Computed values

[r2SCAN] Sc3Cu4Ge4 (No. 71): G = 72 GPa
[r2SCAN] B2 ScCd: ΔHf = -0.33 eV per atom